DFT results

Ca4Nb2O9 [No. 14] by r²SCAN -> electron polaron mass 3.8 m_e
Fe2CoPdPt4 [P4mm] by r2SCAN with spin–orbit coupling -> orbital moments (spins along c, Co) 0.094 μB, orbital moments (spins along c, Pd) 0.025 μB, orbital moments (spins along a, Co) 0.073 μB, orbital moments (spins along a, Pd) -0.004 μB
Cs2Pd3S4 [No. 69], p-type transport by HSE06 with spin–orbit coupling -> highest power factor over relaxation time (300 K) 12 ×10¹⁰ W/(m K² s), highest power factor over relaxation time (600 K) 14 ×10¹⁰ W/(m K² s), highest power factor over relaxation time (900 K) 13 ×10¹⁰ W/(m K² s)
ZrFe2CP [No. 63] by r2SCAN with spin–orbit coupling -> orbital moments (spins along a, Fe) 0.045 μB